Computed values

At the r²SCAN+rVV10 level, Ge8Te7Se in No. 160 shows a mass per unit volume of 6.02 g cm⁻³, an energy relative to competing phases of 37 meV per atom and a crystal binding energy relative to isolated atoms of 3.35 eV atom⁻¹.

At the the study of a defect (r²SCAN, against HSE06's band edges) level, Mg at an interstitial site in YAl2N3 in No. 36 shows an E_form (mid-gap Fermi level, growth conditions favoring the defect) of 1.88 eV and a formation energy of the interstitial with the Fermi level at midgap, referenced to the pure element of 1.88 eV.

At the HSE06 with independent particles level, hexagonal InGaO3 in No. 194 (wavelength: 280) shows an ε∞ (HSE06-IPA) of 3.60 and an Abbe number from the HSE06 band structure of 33.2.

According to r2SCAN meta-GGA, a dilute Sr impurity in Co3Pd in No. 194 has a solution enthalpy ΔH_sol of strontium of 3.50 eV, a Sr solution enthalpy at saturation of 5.61 eV and a change in crystal volume on incorporating a single strontium impurity of 18.9 Å³.

At the r2SCAN meta-GGA level, Hf2ZrP in No. 63 shows a cell volume per atom of 19.4 Å3/atom.

According to r2SCAN meta-GGA, tetragonal zirconium trialuminide has an incompressibility of 110 GPa.

According to r2SCAN meta-GGA, Y20Si11Bi in No. 38 has a mass per unit volume of 4.75 g cm⁻³, an energy relative to competing phases of 6 meV per atom, a crystal binding energy relative to isolated atoms of 5.04 eV atom⁻¹ and a density of states at the Fermi level of 0.52 per eV per atom.

At the r2SCAN meta-GGA level, LaRhGeO in No. 129 shows a shear modulus of 45 GPa and a modulus of elasticity of 117 GPa.

According to r²SCAN+rVV10, Bi5Se5S2 in No. 12 has a mass per unit volume of 7.44 g cm⁻³, an energy relative to competing phases of 62 meV per atom, a crystal binding energy relative to isolated atoms of 3.07 eV atom⁻¹ and a density of states at the Fermi level of 0.30 per eV per atom.

According to r²SCAN+rVV10, Cu17Sn2 in No. 166 has a formation energy per atom of 0.10 eV atom⁻¹.

At the r2SCAN meta-GGA level, V5Mn6Ga (011) in No. 71 shows a specific surface energy of 2.13 J/m^2.

According to r2SCAN meta-GGA, NiCoAs2S2 in No. 4 has a cell volume per atom of 14.9 Å3/atom.